crystal & space group & system & theory & result & measured \\
\hline
hexagonal TaTiN$_2$ & No. 174 & +0.75% biaxial strain in the (0001) plane & PBEsol & lattice parameter a 5.150 Å; unit-cell parameter c 5.655 Å; mass density 9.848 g/cm^3; average nearest-neighbour interatomic distance 2.061 Å; shortest bond length from Ti to its first coordination sphere 2.115 Å; maximum distance from Ti to its first-shell neighbors 2.127 Å & - \\
rhombohedral Nd$_2$Fe$_{15}$Ga$_2$ & No. 166 & - & PBE & lattice parameter a 8.500 Å; unit-cell parameter c 12.57 Å & - \\
trigonal ScCuTe$_2$ & No. 156 & +1% uniaxial strain along [11-20] & PBE & lattice parameter a 4.234 Å; unit-cell parameter c 6.774 Å; mass density 5.703 g/cm^3; average nearest-neighbour interatomic distance 2.671 Å; shortest bond length from Sc to its first coordination sphere 2.910 Å; maximum distance from Sc to its first-shell neighbors 3.031 Å & - \\
tetragonal Sc$_5$In$_2$N$_7$ & No. 139 & -0.75% biaxial strain in the (001) plane & PBEsol & lattice parameter a 3.171 Å; unit-cell parameter c 32.05 Å; mass density 5.694 g/cm^3; average nearest-neighbour interatomic distance 2.229 Å; shortest bond length from In to its first coordination sphere 2.242 Å; maximum distance from In to its first-shell neighbors 2.360 Å & - \\
WMoSeTe3 & P3m1 & -0.75% biaxial strain in the (0001) plane & rev-vdW-DF2 & lattice parameter a 3.451 Å; unit-cell parameter c 13.86 Å; mass density 8.614 g/cm^3; average nearest-neighbour interatomic distance 2.670 Å; shortest bond length from Te to its first coordination sphere 2.723 Å; maximum distance from Te to its first-shell neighbors 2.727 Å & - \\
theta-CuGa$_2$ & No. 123 & -0.75% biaxial strain in the (001) plane & PBEsol & lattice parameter a 2.788 Å; unit-cell parameter c 5.752 Å; mass density 7.540 g/cm^3; average nearest-neighbour interatomic distance 2.505 Å; shortest bond length from Ga to its first coordination sphere 2.477 Å; maximum distance from Ga to its first-shell neighbors 2.788 Å & unstrained CuGa2 (tetragonal, P4/mmm): a = 2.83, c = 5.84 Å (cell with 3 atoms) \\
triclinic SnB$_2$CrO$_6$ & No. 2 & - & PBE+U & lattice parameter a 4.818 Å; b-axis lattice constant 4.830 Å; unit-cell parameter c 5.881 Å & - \\
ZrTiSe$_2$Te$_2$ & - & two-dimensional structure & PBEsol & lattice parameter a 3.677 Å; b-axis lattice constant 6.425 Å; average nearest-neighbour interatomic distance 2.638 Å; thickness t measured between outermost atomic centres 3.395 Å & - \\